AgAl (P4/mmm) was studied in AM05, where its basal-plane resistivity scaling figure of merit (ρ0λ) equals 8.191 10⁻¹⁶ Ω m² and its bulk resistivity × MFP, c direction equals 8.353 10⁻¹⁶ Ω m².